DFT results

formula, symmetry, functional, result
Rb, "I4/mmm, No. 139", DFT (r2SCAN), ε2 at 3 eV excluding the intraband (Drude) term 0.10; ε2 at 5 eV excluding the intraband (Drude) term 0.14
Pd5Pt2Cu, "Immm, No. 71", DFT (r2SCAN), ε2 at 0.5 eV excluding the intraband (Drude) term 115; ε2 at 0.75 eV excluding the intraband (Drude) term 61; ε2 at 1 eV excluding the intraband (Drude) term 42; ε2 at 1.25 eV excluding the intraband (Drude) term 33; ε2 at 1.5 eV excluding the intraband (Drude) term 24; ε2 at 2 eV excluding the intraband (Drude) term 17
EuMgGa3, I-4m2, DFT (r2SCAN), ε2 at 3 eV excluding the intraband (Drude) term 18; ε2 at 5 eV excluding the intraband (Drude) term 6.0
PrMgNi4, F-43m, DFT (r2SCAN), ε2 at 3 eV excluding the intraband (Drude) term 11; ε2 at 5 eV excluding the intraband (Drude) term 10
LaNiAl, "Pnma, No. 62", DFT (r2SCAN), ε2 at 0.5 eV excluding the intraband (Drude) term 52; ε2 at 0.75 eV excluding the intraband (Drude) term 51; ε2 at 1 eV excluding the intraband (Drude) term 38; ε2 at 1.25 eV excluding the intraband (Drude) term 40; ε2 at 1.5 eV excluding the intraband (Drude) term 35; ε2 at 2 eV excluding the intraband (Drude) term 21
Cr2B, "C2/m, No. 12", DFT (r2SCAN), ε2 at 3 eV excluding the intraband (Drude) term 23; ε2 at 5 eV excluding the intraband (Drude) term 11
LaMg2Pt4Al, "R-3m, No. 166", DFT (r2SCAN), ε2 at 3 eV excluding the intraband (Drude) term 9.2; ε2 at 5 eV excluding the intraband (Drude) term 6.1
BaNiIn2, "Cmcm, No. 63", DFT (r2SCAN), ε2 at 0.5 eV excluding the intraband (Drude) term 61; ε2 at 0.75 eV excluding the intraband (Drude) term 44; ε2 at 1 eV excluding the intraband (Drude) term 30; ε2 at 1.25 eV excluding the intraband (Drude) term 21; ε2 at 1.5 eV excluding the intraband (Drude) term 15; ε2 at 2 eV excluding the intraband (Drude) term 10
Ba3Pd8Pt, "R-3m, No. 166", DFT (r2SCAN), ε2 at 3 eV excluding the intraband (Drude) term 13; ε2 at 5 eV excluding the intraband (Drude) term 6.4
Sr2Au3In2, "Cmcm, No. 63", DFT (r2SCAN), ε2 at 0.5 eV excluding the intraband (Drude) term 75; ε2 at 0.75 eV excluding the intraband (Drude) term 48; ε2 at 1 eV excluding the intraband (Drude) term 32; ε2 at 1.25 eV excluding the intraband (Drude) term 25; ε2 at 1.5 eV excluding the intraband (Drude) term 20; ε2 at 2 eV excluding the intraband (Drude) term 13
ZrCuAl, "Imm2, No. 44", DFT (r2SCAN), ε2 at 0.5 eV excluding the intraband (Drude) term 44; ε2 at 0.75 eV excluding the intraband (Drude) term 36; ε2 at 1 eV excluding the intraband (Drude) term 31; ε2 at 1.25 eV excluding the intraband (Drude) term 21; ε2 at 1.5 eV excluding the intraband (Drude) term 20; ε2 at 2 eV excluding the intraband (Drude) term 15
NbTe3, "Cmcm, No. 63", r2SCAN+rVV10, ε2 at 0.5 eV excluding the intraband (Drude) term 33; ε2 at 0.75 eV excluding the intraband (Drude) term 21; ε2 at 1 eV excluding the intraband (Drude) term 12; ε2 at 1.25 eV excluding the intraband (Drude) term 9.2; ε2 at 1.5 eV excluding the intraband (Drude) term 8.9; ε2 at 2 eV excluding the intraband (Drude) term 11